Simulation summary

HSE06 hybrid DFT gives the Li_Ga–Li_Ga pair in β-gallium sesquioxide in C2/m (charge -1, spin 1/2, on the Ga site with 4 O at a mean 1.84 Å and the Ga site with 4 O at a mean 1.84 Å, about C2 symmetry, nucleus: Ga with 6 O at 1.92 to 2.11 Å, 4.46 Å from the atom with the most spin, mean of 2 alike) (remark: the isotropic part lacks core polarization) a principal ⁶⁹Ga hyperfine value (smallest in size) of -1.63 MHz, a principal ⁶⁹Ga hyperfine value (middle in size) of -2.00 MHz and a principal ⁶⁹Ga hyperfine value (largest in size) of -2.17 MHz. ωB97M-V/SMD//B3LYP-D4 predicts that the cleavage of the Si-N bond in Si(NHSiH3)2(NH2)-NHSiH3 (Si3N4 cluster model) by aqueous HF in the presence of HCl (3 further explicit waters, etchant at 1 mol/L, its parts already together, associative path) (remark: this method missed its lab check) has an electronic energy of the third transition state relative to the separated reactants (Si-N breaks) of -128.7 kJ/mol and an electronic energy of the product complex relative to the separated reactants of -201.2 kJ/mol.